Simulation summary

O vacancy with added F near the amorphous Al2O3/amorphous SiO2 interface, distance from interface 1 into the amorphous Al2O3: 2.6 Å by HISS (remark: one site in one model; a metastable level in HSE06; includes a wider rearrangement of the stack; the same calculation in HSE06 missed its lab check) → transition level above valence band of amorphous Al2O3 (0/-1) 5.07 eV
Ga_As near the Al2O3/In0.5Ga0.5As(110) interface, 3.1 Å into the In0.5Ga0.5As from interface 1, the upper (110) face of In0.5Ga0.5As against Al2O3, site bonded to 2 Ga + 2 In by DFT-HSE06 (remark: one site in one model; one charge is only metastable; this method missed its lab check) → transition level above valence band of amorphous Al2O3 (+1/0) 3.99 eV, transition level below conduction band of amorphous Al2O3 (+1/0) 1.45 eV, transition level above valence band of In0.5Ga0.5As (0/-1) 0.90 eV, transition level below conduction band of In0.5Ga0.5As (0/-1) -0.38 eV, transition level above valence band of amorphous Al2O3 (0/-1) 4.98 eV, transition level below conduction band of amorphous Al2O3 (0/-1) 0.46 eV